When Al replacing Ni (Al$_\text{Ni}$) in HfNi$_2$Si$_2$ in No. 139 (1 of 10 replaced) is calculated with DFT-PBEsol, the DOS within ~0.4 eV of E$_F$ is 0.434 states/eV per atom.
We ran DFT-r2SCAN on Nb replacing Mo (Nb$_\text{Mo}$) (site 2 of 4) in TiMo$_7$ in No. 123 (1 of 28 replaced) and found that its DOS within ~0.4 eV of E$_F$ is 0.541 states/eV per atom.
When Lu$_3$Au$_5$ in No. 189 is calculated with OFR2, the DOS within ~0.4 eV of E$_F$ is 0.513 states/eV per atom.
When Y substituting for Ca in Ca2PdZn7 in C222 (1 in 6) is calculated with SOGGA (remark: doubtful), the DOS within ~0.4 eV of E$_F$ is 0.419 states/eV per atom.